First-principles data

| Compound | Symmetry | System | Theory | Formation energy with the Fermi level at midgap [eV] |
|---|---|---|---|---|
| GaAl2Sb3 | Cc | Mg on Ga's site, in the growth that favours it most | r2SCAN+rVV10 with HSE06 band edges | 0.19 |